Calculated properties

Compound; Symmetry; Case; Functional; Remark; Result
Pt3Sn2; Cmcm; -; HSE; -; density of states N(E) averaged over approximately EF ± 0.4 eV 0.316 states/eV per atom
Ta2Nb4VN7; P-6m2; -; r²SCANh; doubtful; computed HOMO-LUMO gap 0.175 eV
Pd6CuIn5; C2/m; -; HSE; -; density of states N(E) averaged over approximately EF ± 0.4 eV 0.305 states/eV per atom
CrRh; Cmmm; (100) facet, 8.6 Å thick; mBEEF; -; WF 4.74 eV
GaAl2P2Sb; Cm; (010) facet, 4.0 Å thick; r²SCAN+SOC; -; conduction band minimum below the vacuum level 3.62 eV
Al2Ga2PAs2Sb; P1; -; GFN1-xTB (tight binding); -; cell volume per atom 23.5 Å3/atom
CaPdGe; P21/c; -; r²SCAN+rVV10; -; cell volume per atom 20.2 Å3/atom
Ni4Cu; I4/m; (110) facet, 11.7 Å thick; BEEF-vdW; -; WF 4.73 eV